Formula, System, Method, Remark, Quadrupole coupling C_Q of ¹⁷O [MHz], Field-gradient asymmetry η
amorphous InGaZnO4 of low density (4.75 g/cm³), "O atom (bonded to 3 In and 1 Zn; 4.00 Å from the defect) at an O vacancy holding one H (charge +1; as H on metal; the missing O was bonded to 2 In and 1 Ga; nearest metals Ga at 1.7 Å, In at 2.0 Å, In at 2.4 Å, Ga at 3.3 Å and Zn at 3.8 Å)", r2SCAN meta-GGA, such values missed their lab check; a learned potential made the glass, 0.68, 0.57